DFT results

crystal  space group  case  theory  remark  lowest optical phonon frequency at Γ (imaginary shown as negative) [cm⁻¹]
HfZrV6N8  Fmmm, orthorhombic  -  SevenNet-0 (machine-learned potential)  -  -180.5
SrLaCd2Si2  Pmma, orthorhombic  -  SevenNet-l3i5 (machine-learned potential)  -  -26.52
Mn2CoPd9  P4/mmm, tetragonal  -  PET-OMat-S (machine-learned potential)  -  71.91
RuPt2AgCu4  R-3m  -  SevenNet-0 (machine-learned potential)  -  70.15
Cd4Hg4Se7Te  Pmm2  -  PET-OMat-S (machine-learned potential)  -  19.72
HfZrGeO6  I4mm, tetragonal  -  MACE-MPA-0 (machine-learned potential)  -  -180.9
BaPtZnGa2  I-4m2, tetragonal  -  PET-OMat-S (machine-learned potential)  -  -25.12
AlMnPd6  P4/mmm  -  r2SCAN meta-GGA  -  34.95
Dy4SnSiS2  I-4m2, tetragonal  -  SevenNet-0 (machine-learned potential)  -  41.50
dipotassium monoxide  -  two-dimensional structure, keeping the Tl2O lattice  DFT (PBEsol)  -  138.1
caesium iodate  R3m, rhombohedral  (0001) plane strained biaxially by -0.8%  BLYP  -  63.88
Ru2NiPtSi2  P4/mmm, tetragonal  -  SevenNet-l3i5 (machine-learned potential)  -  74.93
Ru2RhNi2Ti5  R-3m, rhombohedral  -  SevenNet-l3i5 (machine-learned potential)  -  62.99
PtCo5Al6  Cmmm, orthorhombic  -  r2SCAN meta-GGA  doubtful  124.4
K2In2S3Te  C2, monoclinic  -  r2SCAN meta-GGA  -  43.61
Zr4GaSi  I422, tetragonal  -  DFT (PBEsol)  -  115.6
Fe5Co2Ni  R3m, rhombohedral  -  PET-OMat-S (machine-learned potential)  -  136.2
Hf2Cu2AlSiAs2  P-4m2  -  HSE06 hybrid DFT  -  79.74
C3H5N5  P21/c  -  r2SCAN+D3(BJ)  -  28.32
SiHBr3  P6_3, hexagonal  at p = 8 GPa  r2SCAN+D3(BJ)  -  73.11
Na3Ag3As2  R-3m, rhombohedral  -  MACE-MPA-0 (machine-learned potential)  -  51.87
SrMgHg2In2  P-3m1  -  DFT (PBEsol)  -  23.04
Cs2NaYbI6  Fm-3m, cubic  -  SevenNet-0 (machine-learned potential)  -  -32.39
TiTaMoCo  F-43m, cubic  -  HSE06 hybrid DFT  -  187.5